[SCC-DFTB+LJ (tight binding)] C52H32N6 (space group P-1): calculated lowest direct bandgap = 1.850 eV
[DFT-LDA] GeSe2 (space group P41212), +4.5% shear strain between [100] and [001]: conduction-band effective mass = 0.58 m_0
[HSE06 hybrid DFT] Co6NiGe4 (space group P3m1): total magnetic moment per atom = 0.75 μB/atom
[PET-OMAD-S (machine-learned potential)] NaHg2LaP2 (space group P-3m1) (remark: doubtful: it relaxed to a cell whose proportions differ from the given one's by over 8%): C11 = 68.08 GPa, C12 = 98.50 GPa, C13 = 26.06 GPa, C33 = 25.84 GPa, C44 = 26.76 GPa
[rev-vdW-DF2] Ge3Sc2Se3Te3 (space group R3m), at 1 GPa: volume = 25.4 Å^3/atom
[r2SCAN meta-GGA] Cd6SSeTe8Zn4 (space group P1): longest S–neighbour distance in the first coordination sphere = 2.600 Å
[r2SCAN meta-GGA] Ca2NbO4 (space group I4/mmm): ΔH_f = -3.00 eV atom⁻¹
[PET-OMat-S (machine-learned potential)] Fe2GeLa (space group P6_3/mmc): ΔH_f = -0.26 eV atom⁻¹
[r²SCAN+rVV10] CrPd3Rh5 (space group Imm2) (remark: doubtful: it includes the strain energy of another functional's geometry): ΔH_f = -0.01 eV atom⁻¹
[PET-OMat-S (machine-learned potential)] Ag2CdSe4Sn (space group Aem2): G_VRH = 11.78 GPa, Hill-averaged Young's modulus = 32.20 GPa, highest Γ-point phonon frequency of the simulation cell = 217.2 cm-1, ΔE relative to the I-42m configuration = 57.71 meV/atom, Voigt-Reuss-Hill Poisson ratio ν_VRH = 0.367, isotropic aggregate V_P = 3.221 km/s
[r2SCAN meta-GGA] YTiTa2O8 (space group I-4): largest local spin magnetic moment μ_spin = 0.907 μB
[r2SCAN meta-GGA] GeSi2W2Zr (space group Amm2): volume = 15.6 Å^3/atom